[hybrid DFT (HSE06)] LiS (space group I4/mcm): magnetic moment = 0.00 μB per atom
[r2SCAN+rVV10] Tl5Se2I (space group I4/mcm, no. 140): magnetic moment = 0.00 μB per atom
[r2SCAN+U] Li2CrCl4 (space group Fdd2): magnetic moment = 0.57 μB per atom
[DFT (r2SCAN)] holmium copper gold silicide Ho2Cu3AuSi4 (space group P-4m2, no. 115) (remark: 4f moments left out): magnetic moment = 0.00 μB per atom
[DFT-PBE] thallium gallium chloride Tl3GaCl6 (space group P2_1/c, no. 14): magnetic moment = 0.00 μB per atom
[DFT (r2SCAN)] sodium magnesium silicide Na2MgSi (space group P4/nmm, no. 129): magnetic moment = 0.00 μB per atom
[r2SCAN+rVV10] Fe2Se3S (space group Pm): magnetic moment = 0.00 μB per atom
[DFT-PBE] lithium scandium magnesium silicide LiSc3Mg3Si2 (space group P-62m, no. 189): magnetic moment = 0.00 μB per atom
[DFT-PBE] CeB3C (space group P4/mbm, no. 127): magnetic moment = 0.00 μB per atom
[DFT (r2SCAN)] ThZr2S4 (space group P2/m): magnetic moment = 0.00 μB per atom
[r2SCAN+rVV10] trigonal cesium bismuth bromide: magnetic moment = 0.00 μB per atom
[DFT (r2SCAN)] PdGeF6 (space group R-3): magnetic moment = 0.00 μB per atom